tetragonal (P42/nmc) Hf0.5Zr0.5O2:Ca with Ca at a cation-site fraction of 6.25% and compensating V_O at an O-site fraction of 3.12%, epitaxial constraint: polar phase (111), biaxial strain -2%, orientation of lowest energy for this phase, 1 SQS, Hf15Zr15Ca2O62 by r²SCAN+rVV10 (remark: this method missed its lab check; the tetragonal cell is distorted, and is tetragonal only on average) => energy referenced to the polar Pca21 film -41.7 meV per formula unit
amorphous gallium zinc oxide with an atomic Ga:Zn ratio of 2:1, O atom (bonded to 2 Ga and 1 Zn; 2.91 Å from the defect) at interstitial H (charge +1; as a hydroxyl; nearest metals Ga at 2.2 Å, Ga at 2.4 Å, Ga at 2.6 Å, Ga at 3.1 Å and Zn at 3.3 Å) by r2SCAN (remark: not checked against measurements; a learned potential made the glass; without the cell's charged background, about 0.2 eV higher per unit of positive charge; with the core hole its sign may differ) => ΔEB(O 1s, initial state) with respect to the pristine-film O average 0.19 eV, defect-induced initial-state shift in the O 1s binding energy of the same atom 0.06 eV